DFT results

HfNbO4 (hafnium niobium oxide) in P4/mmm, (1 0 1) facet, 5.8 Å film
functional: PBE
avg. NN distance rNN: 2.111 Å
slab thickness between the outermost nuclei: 4.405 Å
minimum interatomic distance: 2.047 Å

(0 1 0)-oriented GeSe2O6 surface in P21/c, 7.0 Å film
functional: r2SCAN
avg. NN distance rNN: 1.735 Å
slab thickness between the outermost nuclei: 7.011 Å
minimum interatomic distance: 1.621 Å

InSb3Te6 in Cm, two-dimensional crystal, 2 layers
functional: PBE+D3(BJ)
avg. NN distance rNN: 2.992 Å
thickness excluding van der Waals radii: 17.31 Å
mean interlayer d-spacing: 9.965 Å

Pb2O3 (lead oxide) in Cmcm, (0 1 0) facet, 5.5 Å film
functional: PBEsol
avg. NN distance rNN: 2.205 Å
slab thickness between the outermost nuclei: 4.755 Å
minimum interatomic distance: 2.183 Å

GaAl6 in C2/m, (100) surface, 4.7 Å film
functional: PBEsol
avg. NN distance rNN: 2.778 Å
slab thickness between the outermost nuclei: 3.803 Å
minimum interatomic distance: 2.759 Å

Y3Ag2 intermetallic in P4/mbm, (1 0 0) facet, 12.5 Å film
functional: PBE
avg. NN distance rNN: 2.994 Å
slab thickness between the outermost nuclei: 10.28 Å
minimum interatomic distance: 2.911 Å

(0 0 1)-oriented rock salt RbF surface in Fm-3m, 23.0 Å film
functional: PBE
avg. NN distance rNN: 2.846 Å
slab thickness between the outermost nuclei: 20.08 Å
minimum interatomic distance: 2.811 Å

AgTaO3 (silver tantalum oxide) in R-3c, (11-20) facet, 5.5 Å film
functional: PBEsol
avg. NN distance rNN: 1.950 Å
slab thickness between the outermost nuclei: 4.818 Å
minimum interatomic distance: 1.829 Å